Computed values

According to r2SCAN+D3(BJ)+SOC, GaAl2InP2Sb2 (space group Pm, #6) has a calculated smallest valence-to-conduction band gap at the same k-point of 0.480 eV.
According to PBEsol, Al4SiGe3P4 (space group Cm, #8) has a calculated smallest valence-to-conduction band gap at the same k-point of 0.693 eV.
At the HSEsol level, InSrNaF6 (space group P312, #149) (P = 7.5 GPa) shows a calculated smallest valence-to-conduction band gap at the same k-point of 8.015 eV.
According to mTASK, ZnGaAsS (space group R3m) (+0.75% biaxial strain in the (0001) plane) has a calculated smallest valence-to-conduction band gap at the same k-point of 2.397 eV.